Calculations on cubic ordered AlAs0.25P0.75 (#221) with GFN1-xTB (tight binding) yield a transverse speed of sound in a polycrystal of 3.504 km/s and an elastic Debye temperature of 453.6 K.

Calculations on cubic Cu3Ir (#221) with PET-OMat-S (machine-learned potential) yield a transverse speed of sound in a polycrystal of 2.025 km/s and an elastic Debye temperature of 292.3 K.